First-principles data

DD-PBE0 on HSE06 geometries gives a substitutional Be impurity in diamond cubic silicon [No. 227] (charge -1, spin 1/2, about C3v symmetry, nucleus: Si with 4 Si at 2.36 to 2.38 Å, 5.77 Å from the atom with the most spin, mean of 3 alike) (remark: probably depends on the cell's size; the isotropic part lacks core polarization) an isotropic ²⁹Si hyperfine coupling a of -9.33 MHz and an axial ²⁹Si hyperfine coupling b (A∥ = a + 2b) of -4.46 MHz.